Formula & Symmetry & Method & Remark & Average electron effective mass [m_e] \\
\hline
Al1 P1 Se4 & I-4, No. 82 & TASK & - & 0.72 \\
ordered In$_{0.5}$Al$_{0.5}$S & C2, No. 5 & PBEsol & doubtful & 0.38 \\